{"formula": "Ti4VCN4", "sg": "Immm, No. 71", "case": "(001) plane strained biaxially by +0.8%", "xc": "r2SCAN", "volume per atom [Å³/atom]": 9.6}